Computed values

crystal & symmetry & system & functional & result \\
\hline
garnet-type Ca$_3$Ge$_3$In$_2$O$_{12}$ & - & - & r²SCANh & calculated band gap 4.48 eV \\
VW & Pm-3m & - & DFT (r2SCAN) & bulk modulus B$_0$ 259 GPa \\
K2Sn2S5 & C2/c & (010) surface & r²SCAN+rVV10 & surface formation energy 0.32 J m-2 \\
Al$_4$NiSr & Pmma & - & DFT (PBEsol) & phonon contribution to the resistivity at T = 300 K along the best-conducting axis 23.15 micro-ohm cm; electrical resistivity anisotropy ratio (max/min) 1.45; phonon-limited electrical resistivity at 77 K from the Ziman formula 3.44 micro-ohm cm; temperature coefficient of the phonon-limited resistivity at 300 K 0.380 % per K; Drude transport lifetime τ$_{tr}$ at T = 300 K 17.4 fs; PBEsol plasma energy 3.23 eV \\
Hf$_2$NZr & C222$_1$ & - & DFT (r2SCAN) & bulk modulus B$_0$ 156 GPa \\
ZrSnSe4 & Imm2 & - & strained cells' levels (r²SCAN, without spin-orbit coupling) & CBM deformation potential E$_{def}$ 3.0 eV \\
Cl$_6$Hg$_3$Te$_2$Zr & P2$_1$/c & - & hybrid DFT (HSE06) & calculated band gap 3.66 eV \\
Pt$_4$Ta$_3$(114) surface & I4/mmm & - & DFT (r2SCAN) & work function 4.38 eV \\
Ta2NbC2 & C2/c & - & the bands' velocities (r²SCAN, with PBEsol's spin-orbit correction) & Drude plasma frequency calculated with r2SCAN 4.19 eV \\
kyawthuite (bismuth antimonate) & - & - & BSE on r²SCAN & O K-edge XLD 1.93 Mb; energy of the first O K-edge peak below the conduction band minimum (BSE) -0.1 eV \\
ZnIn2SnP4 & I-42m & - & Boltzmann equation in r²SCAN+rVV10 & coherence fraction κ$_C$/(κ$_P$ + κ$_C$) at 300 K from r2SCAN BTE calculations 0.18 %; κ$_{ph}$ anisotropy ratio (max/min, 300 K, r2SCAN-BTE) 1.00; lowest principal lattice thermal conductivity at 300 K from the phonon Boltzmann equation with r2SCAN force constants 39.70 W/m·K; mean phonon Γ/ω (r2SCAN+vdW, 300 K) 0.3 %; mean κ$_{lat}$ at T = 300 K obtained by solving the phonon Boltzmann equation with r2SCAN force constants 39.73 W/m·K \\
chalcopyrite copper aluminum sulfide & I-42d & - & strained cells' levels (r²SCAN, without spin-orbit coupling) & CBM deformation potential E$_{def}$ 4.0 eV \\